formula  symmetry  system  functional  remark  result
a-Si4O5N2  -  one CH4 molecule  r2SCAN on r2SCAN+rVV10 geometries  not checked against measurements; a learned potential made the glass  ΔE_sol (free gas → lowest-energy site, negative if exothermic, median over 5 cells) 0.22 eV
Si2H6* + Cl* → SiH3SiH2* + HCl* on the Si-terminated IrSi(011) surface (b < a < c)  -  -  rev-vdW-DF2  -  dTS(Si-H), breaking bond 1.95 Å; d(H–Cl) at the transition state for the incipient bond 1.59 Å; ν‡ (magnitude of the imaginary frequency, fixed slab) 864 cm⁻¹; transition-state net Bader charge of the adsorbate -0.35 e; ZPE(TS) − ZPE(reactant state) -0.10 eV
amorphous In-Ga oxide (In:Ga = 2:1)  -  O atom (bonded to 3 In at 2.09 to 2.14 Å), defect-free, quenched sample 2  LAK on r2SCAN geometries  such values missed their lab check; a learned potential made the glass  C_Q (e²qQ/h) of ¹⁷O -2.82 MHz
hcp Co  P63/mmc  Be on Co's site  RPBE  this method missed its lab check  formation energy change ΔE_form for a -1.5% hydrostatic change in cell volume -57 meV; formation energy change ΔE_form for a +1.5% hydrostatic change in cell volume 53 meV; ΔEf at -2% biaxial strain in the (001) plane -141 meV; ΔEf at +2% biaxial strain in the (001) plane 86 meV; formation energy relative to the unstrained crystal at -1% strain under [100] uniaxial stress -20 meV; formation energy relative to the unstrained crystal at +1% strain under [100] uniaxial stress 13 meV
a vacancy of O at the 180° domain wall on (100) in polar orthorhombic (Pca21) HfO2  -  with the tetragonal pattern kept and the polar layers in register, charge +2, defect at (0.25, 0.25, 0.25) of the non-polar parent's cell, 4-fold O site, one defect per 51 Å² of wall, wall moving with oxygen staying in its cation tetrahedron  r2SCAN+rVV10  not checked against measurements; depends on the cell's width  ΔE‡ for motion of the undefected domain wall, same area of wall 0.308 eV
α-Al2O3  R-3c  P on Al's site, neutral, 1e20 defects/cm³, 300 K, relaxation-time approximation  PBEsol (partly with r2SCAN force constants) + T-matrix and Boltzmann transport  the same calculation in r2SCAN missed its lab check  cut-off frequency below which phonon modes account for 50% of the lattice heat conduction 4.1 THz; mean free path below which phonons carry 50% of the heat 47 nm
a-InGaZnO (In:Ga:Zn = 10:1:1)  -  O atom (neighbours Ga at 1.90 Å (which has 4 O), In at 2.09 Å (5 O), In at 2.29 Å (6 O), In at 2.29 Å (4 O); 2.69 Å from the defect) at an O vacancy (charge 0; the missing O was bonded to 3 In; nearest metals In at 2.0 Å, In at 2.1 Å, In at 2.3 Å, In at 2.9 Å and Zn at 3.2 Å)  r2SCAN ΔSCF  not checked against measurements; a learned potential made the glass; it may ionize in a larger cell  O 1s XPS binding energy shift vs. the mean over O atoms in the defect-free film 0.55 eV
a-ZrAl  -  melt-quenched, atoms at rest  LDA + Kubo-Greenwood on PBEsol geometries  the same calculation in r2SCAN missed its lab check on glasses; a learned potential made the glass  ρ_res 179 μΩ·cm
ZB GaAs  -  Si-S pair (Si_As–S_As), charge 0, Cs symmetry, local vibrational mode: the 3rd highest of 3, mainly a stretch of Ga-Si  PBEsol at r2SCAN's lattice  -  harmonic mode frequency ω (64-site supercell, Brillouin zone sampled at one point) 374 cm⁻¹
parallel bilayer of H-MoTe2 midway between AbA BcB and AbA CaC stacking  -  under a vertical pressure of 8 GPa, sites lettered from the bottom, anions in capitals  DFT (LDA)  not checked against measurements  ΔH relative to AbA BcB 104.22 meV per unit cell; vdW gap d_vdW (atomic plane to atomic plane) 2.934 Å
the reaction Al(CH3)2F* → Al(CH3)2* + F* on Al/Rh-terminated RhAl(110)  -  -  harmonic transition-state theory on optB88-vdW//rev-vdW-DF2  the same calculation in rev-vdW-DF2 missed its lab check on barriers  decadic logarithm of the forward rate coefficient in s⁻¹ at 200 °C 5.6; decadic logarithm of the forward rate coefficient in s⁻¹ at 300 °C 7.3; decadic logarithm of the forward rate coefficient in s⁻¹ at 400 °C 8.5; log10 of the reverse reaction rate per site in s⁻¹ at unit coverages and 300 °C 13.1; reactive sticking coefficient at 300 °C (log10) 0.0
HBr/wz-ZnO(10-10), hydroxylated (terminal OH: 3.0 nm⁻², bridging OH: 3.0 nm⁻², H2O: 3.0 nm⁻²)  -  coverage 0.75 per nm², reacted: split into Br (unbound) and H (on O), 1 Br-H bond opened  ωB97M-V//r2SCAN+rVV10  not checked against measurements  adsorption energy of the reacted state relative to the gas-phase molecule (negative if exothermic) -1.36 eV